{"formula": "α-cristobalite SiO2(101) with 4.9 single silanols per nm²", "case": "reaction O-Hf(C5H5)(NMe2)2* + H2O + H2O → O-Hf(C5H5)(NMe2)(OH)* + HNMe2 + H2O (co-reactant's ligand exchange; following O-H* + HfCp(NMe2)3 → O-Hf(C5H5)(NMe2)2* + HNMe2; the grafted Hf is bonded to one O of the surface), 1.63 nm² cell", "xc": "ωB97M-V//r2SCAN+rVV10", "remark": "r2SCAN+rVV10 missed its lab check on barriers", "Ea from the adsorbed state [eV]": 0.09, "apparent activation energy (TS relative to the separated reactants) [eV]": -0.47, "Ea,rev (from adsorbed products) [eV]": 1.02, "overall activation energy, largest rise from any state to a later one, with desorption included [eV]": 0.99}
{"formula": "unmodified (-111) face of monoclinic-phase HfO2", "case": "ligand transfer O* + NbF5 → O-NbF4* + F*, which hands F to a top Hf atom (originally bonded to 6 O), 1.31 nm^2 surface supercell", "xc": "ωB97M-V//r2SCAN+rVV10", "remark": "not checked against measurements; a higher saddle may lie on the way", "Ea from the adsorbed state [eV]": 0.49, "energy of the transition state relative to the isolated reactants [eV]": -3.09, "Ea,rev [eV]": 0.40}
{"formula": "otherwise H-covered Si(001)-2×1", "case": "reaction Si3H8(g) → Si2H5* + SiH3* (dissociative adsorption) at neighbouring atoms of two dimers in one row (bare Ge and bare Ge), 2.36 nm² cell", "xc": "r2SCAN+rVV10", "remark": "this method missed its lab check on barriers", "Ea from the adsorbed state [eV]": 0.24, "apparent activation energy (TS relative to the separated reactants) [eV]": -0.30, "reverse reaction barrier [eV]": 2.09, "Ea,overall (largest energy increase from any state to a later one) [eV]": 0.24}
{"formula": "otherwise Br-covered Si(001) with a (2×1) reconstruction", "case": "reaction AsH3(g) → AsH2* + H* (dissociative adsorption) at the two atoms of one dimer (bare Si and bare Si), periodic surface cell, 2.36 nm²", "xc": "r2SCAN+rVV10", "remark": "this method missed its lab check on barriers", "Ea from the adsorbed state [eV]": 0.51, "apparent activation energy (TS relative to the separated reactants) [eV]": -0.65, "reverse reaction barrier [eV]": 1.97}
{"formula": "a-Si3N4 with 4.3 NH2/nm² and 4.3 NH/nm²", "case": "reaction N-H* + HfI4 → N-HfI3* + HI, simulation cell cross-section 1.16 nm²", "xc": "rev-vdW-DF2//r2SCAN+rVV10", "remark": "r2SCAN+rVV10 missed its lab check on barriers; includes a surface proton's move; its edge-sharing tetrahedra may be unusually reactive; one patch of a glass that a learned potential made; the slab has a lower form", "activation barrier relative to the adsorbed state [eV]": 0.94}
{"formula": "clean (111) surface of copper", "case": "reaction CH3S* + H2O → MeSH + OH* at a full inhibitor layer of methanethiol (bound by MeSH → CH3S* + ½ H2; 6.1 per nm²), simulation cell cross-section 1.48 nm²", "xc": "r2SCAN+rVV10", "remark": "this method missed its lab check on layers' densities and losses; a higher saddle may lie on the way; a lower path may exist", "activation barrier relative to the adsorbed state [eV]": 0.93, "apparent barrier (transition state vs. separated reactants) [eV]": 0.62}
{"formula": "clean TiN(100) surface", "case": "reaction [CH3O]* + Ru(EtCp)2 → EtCp* + [CH3O]Ru(EtCp) (Ru(EtCp)2 = bis(ethylcyclopentadienyl)ruthenium) at a full inhibitor layer of trimethoxy(propyl)silane (bound by Si(nPr)(OMe)3 → SiC5H13O2* + CH3O*; 1.7 per nm²), simulation cell cross-section 1.78 nm²", "xc": "optB88-vdW//r2SCAN+rVV10", "remark": "not checked against measurements; from a constrained structure, not a true saddle; its electronic state is in doubt", "activation barrier relative to the adsorbed state [eV]": 6.09}
{"formula": "Ge(100)-(2×1), with one Cl on each dimer atom", "case": "etch step Cl2(g) → Cl (on its neighbour Ge) + Cl (on the site's own Ge), with the surface's Ge-Ge (the named bond) parted (the first reaction of Cl2 near the Ge-Ge back bond of (*Ge)2GeCl2; once the site has reacted with 1 Cl2), 1.28 nm² cell", "xc": "rev-vdW-DF2//r2SCAN+rVV10", "remark": "r2SCAN+rVV10 missed its lab check on barriers; another bond may react more easily; includes the strain of a crowded layer", "Ea from the adsorbed state [eV]": 0.32, "energy of the transition state relative to the isolated reactants [eV]": 0.13, "Ea,rev [eV]": 2.14, "Ea,overall (largest rise from any state to a later one) [eV]": 0.32}
{"formula": "bare Mo(110)", "case": "reaction SiH3(NiPr2) → SiH3* + NiPr2* (dissociative adsorption), 1.12 nm² cell", "xc": "rev-vdW-DF2//r2SCAN+rVV10", "remark": "r2SCAN+rVV10 missed its lab check on barriers; a lower path may exist", "Ea from the adsorbed state [eV]": 0.41, "apparent activation energy (TS relative to the separated reactants) [eV]": -2.38, "reverse reaction barrier [eV]": 0.52}
{"formula": "BPSG oxide with atomic ratios B/Si = 3/14 and P/Si = 2/14 (simulation cell Si28B6P4O75)", "case": "reaction P-O + NH3 → P-NH2 + H-O of one molecule with one P-O bond, one 1.56 Å bond chosen for a low-energy saddle point, first coordination shell 4 O around the attacked P and 1 B + 1 P around the leaving O, whose bond angle is 110°", "xc": "r2SCAN+rVV10", "remark": "barely checked against measurements; the glass is a bond-switching model; other bonds change too; probably about 0.2 eV too low, to judge by coupled cluster on molecules; the highest of 2 saddles", "transition-state energy above the molecule's lowest state beside the bond [eV]": 1.24}
{"formula": "amorphous InGaZnO4 with a surface OH concentration of 6.9 × 10¹⁴ cm⁻²", "case": "etch step *In + *OH + HF(g) + HF(g) → *In-F + HF(g) + H2O(g) (HF turning OH into H2O, with a second HF as the proton's relay, with its F going to In), 1.16 nm^2 surface supercell", "xc": "r2SCAN+rVV10", "remark": "not checked against measurements; a higher saddle may lie on the way; one patch of a glass that a learned potential made; the saddle covers only a later part of the step; the surface is metastable, as it has a lower form", "forward activation energy, relative to the initial state (IS) [eV]": 0.06, "energy of the transition state relative to the isolated reactants [eV]": -1.78, "overall energy barrier, desorption included (largest energy rise from any state to any later state) [eV]": 1.43}
{"formula": "amorphous Al2O3 with 7.2 OH per nm²", "case": "reaction triazole → C2H2N3* + H* (by N-H scission; triazole = 1,2,4-triazole), 1.11 nm² cell", "xc": "rev-vdW-DF2//r2SCAN+rVV10", "remark": "r2SCAN+rVV10 missed its lab check on barriers; includes a surface proton's move; one patch of a glass that a learned potential made; other bonds change too; the slab has a lower form", "activation barrier relative to the adsorbed state [eV]": 0.83}
{"formula": "Zn2SiO4 (amorphous)", "case": "reaction Si-O + HF → Si-F + H-O of one molecule with one Si-O bond, site-averaged over 2 representative bonds", "xc": "rev-vdW-DF2 on r2SCAN+rVV10 geometries", "remark": "barely checked against measurements; a learned potential made the glass; probably about 0.2 eV too low, to judge by coupled cluster on molecules; the search is unsure in glasses with a metal; many such bonds gave no path; the molecule may have easier ways to react; at some sites a higher saddle may lie on the way; at some sites it includes the molecule's move from another atom, where it may react more easily; at some sites the molecule is no longer intact at the start", "transition-state energy above the molecule's lowest state beside the bond [eV]": 0.48}
{"formula": "bare W(110)", "case": "reaction C5HF6O2* + H2 → Hhfac + H* at a full inhibitor layer of hexafluoroacetylacetone (enol) (bound by Hhfac → C5HO2F6* + ½ H2; 2.0 per nm²), 1.48 nm² cell", "xc": "r2SCAN+rVV10", "remark": "this method missed its lab check on layers' densities and losses; the adsorbed molecule has a nearly broken bond", "activation barrier relative to the adsorbed state [eV]": 1.40}
{"formula": "otherwise H-terminated 4H-SiC(000-1) with bilayer steps", "case": "reaction Br* + H* → HBr(g) (recombinative desorption) at an atom of a step's edge and a top atom bonded to it (Si-Br and C-H), periodic surface cell, 2.62 nm²", "xc": "HSE06-D3(BJ)//r2SCAN+rVV10", "remark": "r2SCAN+rVV10 missed its lab check on barriers; the saddle may be that of another motion", "Ea [eV]": 3.71, "Ea,rev (from adsorbed products) [eV]": 0.10, "overall activation energy, largest rise from any state to a later one, with desorption included [eV]": 4.07}
{"formula": "bare Ru(0001)", "case": "reaction Mo(NtBu)2(NMe2)2 → Mo(NtBu)2(NMe2)* + NMe2* (Mo(NtBu)2(NMe2)2 = bis(tert-butylimido)bis(dimethylamido)molybdenum), 1.57 nm² cell", "xc": "RPBE//r2SCAN+rVV10", "remark": "r2SCAN+rVV10 missed its lab check on barriers; a higher saddle may lie on the way; the saddle covers only part of the step; the saddle may be that of another motion", "activation barrier relative to the adsorbed state [eV]": 0.21, "apparent barrier (transition state vs. separated reactants) [eV]": 0.77, "largest barrier from a minimum on the path itself [eV]": -0.15}
{"formula": "fluorinated bixbyite In2O3(111), F areal density 3.4 × 10¹⁴ cm⁻²", "case": "ligand transfer F* + SiCl4 → Cl* + SiFCl3, which hands Cl to a top In atom (originally bonded to 3 O and 3 F), 1.78 nm^2 surface supercell", "xc": "r2SCAN+rVV10", "remark": "this method missed its lab check on barriers", "Ea from the adsorbed state [eV]": 0.76, "energy of the transition state relative to the isolated reactants [eV]": 0.26, "reverse activation barrier relative to the adsorbed products [eV]": 1.75, "overall energy barrier, desorption included (largest energy rise from any state to any later state) [eV]": 0.76}
{"formula": "amorphous Hf2Si2O5N2", "case": "reaction Si-N + NH3 → Si-NH2 + H-N of one molecule with one Si-N bond, at one 1.69 Å bond picked as typical, with the attacked Si bonded to 2 O and 2 N, and the leaving N to 3 Si at angles of 120° and 151° to the bond", "xc": "r2SCAN+rVV10", "remark": "barely checked against measurements; a learned potential made the glass; other bonds change too; probably about 0.2 eV too low, to judge by coupled cluster on molecules; the search is unsure in glasses with a metal; includes the molecule's move from another atom, where it may react more easily; the attacked bond doesn't fully break", "transition-state energy above the molecule's lowest state beside the bond [eV]": 3.84}